Calculated properties

Calculations on the band of the Si-O stretch of O bonded to Hf and Si (mixed with the antisymmetric Hf-O stretch of O bonded to Hf and Si; the lower in wavenumber of 2 such; one mode per cell) at the reacting site after the step Hf-O-H* + SiMe3(NMe2) → Hf-O-SiMe3* + HNMe2 (earlier: HfCl4 binds at O-H and loses Cl as HCl, then H2O replaces the grafted group's Cl with OH, releasing HCl (three times)) on hydroxylated α-cristobalite SiO₂(101) (single silanols, 4.9 OH/nm²) (1.6 nm² cell) with r2SCAN+rVV10 (remark: not checked against measurements; the product may have lower forms) yield an infrared intensity per cell for polarization perpendicular to the surface of 110 km/mol.